DFT results

formula & space group & theory & result & lab value \\
\hline
Na2PtP & R3m & r²SCAN & density 5.93 g/cm3; signed distance to the hull of all other phases (positive above) 86 meV/atom; total density of states (TDOS) at E$_{F}$ 0.32 per eV per atom & - \\
Ag2CrO4 & Pnma & DD-r2SCANH with spin-orbit coupling & energy by which the lowest direct gap exceeds the band gap with the DD-r2SCANH functional 0.12 eV & - \\
NaH & P6$_{3}$/mmc & r²SCAN & enthalpy of formation -0.27 eV/atom & NaH (Fm-3m): formation enthalpy -56 kJ/mol, or -0.29 eV/atom (298 K, calorimetry) \\
Sb$_{2}$O$_{3}$ & R32 & r²SCAN & magnetic moment per atom 0.00 μB/atom & - \\